DFT results

## AlIn₂N₅Sc₂ in R3m, at a pressure of 8 GPa
DFT-PBEsol results
remark: without LO-TO splitting
top zone-centre optical mode: 684 cm-1

## BeCd₂MgS₄ in Pm
DFT-r2SCAN results
lattice parameter a: 6.476 Å
lattice parameter b: 3.910 Å
lattice parameter c: 6.859 Å
ρ: 3.695 g/cm3
mean nearest-neighbor separation: 2.309 Å
β (conventional cell): 90.03 °